Calculated properties

| formula | symmetry | method | E_form [eV per atom] |
|---|---|---|---|
| Ti3Mo2B4C4 | R-3m | DFT (PBEsol) | -0.54 |
| KSc2HfTaN5 | R3m | r2SCAN+rVV10 | -1.76 |